Simulation summary

hybrid DFT (HSE06) gives Pt6Mn5Fe (space group C2/m) (remark: doubtful) a formation enthalpy of -0.60 eV/atom.

hybrid DFT (HSE06) gives TaW4MoAs6 (space group P3m1) (ε_[0001] = +1.6%, uniaxial) a computed VBM–CBM gap of 0.00 eV.